Computed values

* TlNO2 (space group P3121), biaxial ε_∥ = -2.4%, (0001) plane: DFT-HSE06 (remark: doubtful) hole eff. mass (directional harmonic avg.) 1.679 m_0
* niobium vanadium oxide (NbVO5) (space group Cc), +1% strain applied along the [010] axis: LAK hole eff. mass (directional harmonic avg.) 2.483 m_0
* BaAsBS4 (space group C2/m): DFT-r2SCAN (remark: doubtful) hole eff. mass (directional harmonic avg.) 1.476 m_0
* indium aluminum arsenide (In6AlAs7) (space group R3m): DFT-r2SCAN hole eff. mass (directional harmonic avg.) 0.064 m_0